Task: estimate the PBE result for orthorhombic Mg4S2SeTe in Cmmm.
Answer: hole conductivity effective mass (directional harmonic mean) 0.342 m0

Q: What does PW91 give for rhombohedral GaBAs2 in R3m (P = 3 GPa)?
A: The calculated bandgap is 0.2 eV.